Simulation summary

Calculations on an ordered substitutional alloy with Co occupying 1/16 of the Ru sites in Ru (elemental ruthenium) [P6$_{3}$/mmc] (neutral Ru15Co cell of symmetry P-6m2, in tension along [0001], other stresses relaxed) with r²SCAN yield a bond length d of the most stretched Ru–Ru pair at a tensile strain of 0% of 2.631 Å, a bond length d of the most stretched Ru–Ru pair at a tensile strain of 1% of 2.645 Å, a bond length d of the most stretched Ru–Ru pair at a tensile strain of 2.5% of 2.668 Å, a bond length d of the most stretched Ru–Ru pair at a tensile strain of 5% of 2.708 Å, a bond length d of the most stretched Ru–Ru pair at a tensile strain of 7.5% of 2.762 Å and a bond length d of the most stretched Ru–Ru pair at a tensile strain of 8.8% of 2.822 Å.